MgNi2Ga5 (No. 71) was studied in r2SCAN meta-GGA, where its position of the reflectivity dip equals 460 nm and its R_min at the reflectivity dip equals 54 %.
Sr3TcN3 (R-3) was studied in r2SCAN meta-GGA, where its position of the reflectivity dip equals 570 nm and its R_min at the reflectivity dip equals 19 %.